Calculated properties

Within GGA-PBEsol, Na2NiO2 (P-3m1) (remark: without LO-TO splitting) is found to have a highest-frequency Γ mode without LO–TO splitting of 440 cm⁻¹.
La2FeZnO6 (#148) (under 10 GPa pressure) was studied in CHGNet 0.3.0 (machine-learned potential), where its lowest optical-branch frequency at the BZ center (negative for an imaginary mode) equals -50.44 cm⁻¹.
PdPt7Ge2 (#8) was studied in SevenNet-0 (machine-learned potential), where its lowest optical-branch frequency at the BZ center (negative for an imaginary mode) equals 26.22 cm⁻¹.
SrAg2Se2 (#164) was studied in SCAN, where its average volume per atom equals 24.6 Å³ per atom.
Within TASK, HfTi2SiC4 (#156) is found to have a calculated band gap of 1.17 eV.
Within GAM, LuScHfC2 (#44) is found to have a calculated band gap of 0.00 eV.
Hf2In2N (#166) (using the Ti2In2N cell parameters) was studied in r²SCAN, where its average nearest-neighbor distance equals 2.368 Å and its ⟨d⟩ from the Hf site to its 3 NNs equals 2.185 Å.
Within GGA-PBEsol, SrPtAl (#189) is found to have a lowest optical-branch frequency at the BZ center (negative for an imaginary mode) of 57.59 cm⁻¹, a basal-plane resistivity due to electron-phonon scattering at 300 K of 47.46 micro-ohm cm, a phonon-limited resistivity along the c axis at 300 K of 54.61 micro-ohm cm, a λ of 0.474 and a mean free path of electrons at 300 K of 5.595 nm.
Within GGA-PBEsol, RbCdSbCl6 (#149) is found to have a Hill-averaged shear modulus G_H of 5.03 GPa, a modulus of elasticity (Hill average) of 13.49 GPa, a c11 of 27.91 GPa, a c12 of 16.99 GPa, a c13 of 10.27 GPa and a c33 of 12.63 GPa.
Zn4Pb2Se4TeS (#8) was studied in r²SCAN (remark: without LO-TO splitting), where its highest-frequency Γ mode without LO–TO splitting equals 333 cm⁻¹.
MgSc2Ir (#123) was studied in HSE, where its lowest optical-branch frequency at the BZ center (negative for an imaginary mode) equals 112.9 cm⁻¹.
CuHg2AlTe4 (#82) was studied in B1WC, where its calculated band gap equals 0.88 eV.
CdBe3Te4 (#160) was studied in r²SCAN, where its static relative permittivity equals 9.2.
Within HSE, MnAgGa (#194) is found to have a calculated band gap of 0.00 eV.
AgAlSe2 (#156) (-1.5% strain applied along the [1-100] axis) was studied in CHGNet 0.3.0 (machine-learned potential), where its lowest optical-branch frequency at the BZ center (negative for an imaginary mode) equals 22.23 cm⁻¹.
Within GGA-PBEsol, K2TeBr4I2 (#87) (under biaxial strain of -3% in the (001) plane) (remark: without LO-TO splitting) is found to have a highest-frequency Γ mode without LO–TO splitting of 184 cm⁻¹.
Within HSE06+D3, BeZnBr4 (#23) is found to have a frequency of the highest optical mode at Γ in the computed cell of 504.4 cm⁻¹.
Within r²SCAN, CuGaC4PN3 (#160) is found to have an average volume per atom of 21.6 Å³ per atom.
Within r2SCAN-L, Na4Be4AsP3 (#107) is found to have an average volume per atom of 15.9 Å³ per atom.
Na2PdF6 (#164) was studied in r²SCAN, where its average volume per atom equals 12.2 Å³ per atom.
PdNi2AgIn2 (#65) was studied in r²SCAN, where its D(E) averaged from about 0.2 eV below to about 0.2 eV above E_F equals 0.548 states/eV per atom.
Ca2In3Sn (#8) was studied in r²SCAN, where its intrinsic resistivity at 300 K equals 51.5 micro-ohm cm.
BeGePAs (I212121) was studied in LDA, where its hole effective mass (harmonic mean over directions) equals 0.214 m_e.
Within PET-MAD-S 1.6 (machine-learned potential), AlB2-type ZrB2 (shear strain of +1.5% between the [0001] and [1-100] directions) (remark: without LO-TO splitting) is found to have a highest-frequency Γ mode without LO–TO splitting of 683 cm⁻¹.